Computed values

Li5TaO5 (C2/m), Ti on Ta's site
functional: the study of a defect (r2SCAN, along one configuration coordinate)
width of the defect's emission band at half its height, at 300 K: 0.78 eV
defect's Huang-Rhys factor: 20.6

scandium(III) telluride (Fddd, no. 70), Cl interstitial (Cl_i)
functional: the study of a defect (r2SCAN+rVV10, against HSE06's band edges)
defect's formation energy in mid-gap, under the growth that favours it: 2.62 eV
interstitial's formation energy in mid-gap, from its element: 0.47 eV

tin selenohypodiphosphate (Pc, no. 7), (010)-oriented surface
functional: r2SCAN+rVV10
surface energy: 0.25 J/m2

SrPt2As2 (P21/c, no. 14), (001)-oriented surface
functional: r2SCAN
work function: 3.90 eV

Nb5Ge (Cmmm)
functional: LDA
calculated band gap: 0.00 eV

Zr2TaC3 (I4/mmm, no. 139), P interstitial (P_i)
functional: r2SCAN
remark: with one C atom pushed out of its site, with the framework broken
binding energy of one added P atom: -4.26 eV

Mg2ZnO3 (Immm, no. 71)
functional: a fit to the RPA's screening (on r2SCAN's bands)
inverse range of the screening: 1.47 Å⁻¹

Tm3CdN (Pm-3m), (211) surface
functional: r2SCAN
surface energy: 1.58 J/m2

Pd3CuAl (Cmmm)
functional: r2SCAN
formation energy: -0.52 eV/atom

Tm3Mg2Al (P4/mmm, no. 123), (110)-oriented surface
functional: r2SCAN
work function: 3.69 eV

CaAu3In2 (Pnma), no spin
functional: r2SCAN
calculated band gap: 0.00 eV

γ-magnesium orthogermanate, Fe interstitial (Fe_i)
functional: r2SCAN, against HSE06's band edges
defect's donor level, below the conduction-band bottom: 1.45 eV
defect's acceptor level, above the valence-band top: 5.14 eV
defect's deepest level, from the nearer band edge: 2.37 eV

Ti47TaIn16 (Cm, no. 8)
functional: r2SCAN
remark: the magnetic order is undecided
largest atomic moment: 1.12 μB
magnetisation: 0.00 T
size of the spin polarisation at Fermi level: 1 %
lead of parallel spins over the best other order: -25.5 meV per magnetic atom

CuCdIn4 (I422, no. 97)
functional: r2SCAN+rVV10
density: 8.06 g/cm³
energy above competing phases: 80 meV/atom
cohesive energy: 2.63 eV/atom
states at Fermi level: 0.36 per eV per atom

Ag2Al2TeS3 (C2, no. 5)
functional: r2SCAN+rVV10
volume: 23.0 Å³/atom

BaZn2O3 (Immm, no. 71)
functional: HSE06
calculated band gap: 3.20 eV